DFT results

compound & space group & functional & V/N [A^3/atom] \\
\hline
Cs2KRbAs6 & Fmm2 & PBEsol & 36 \\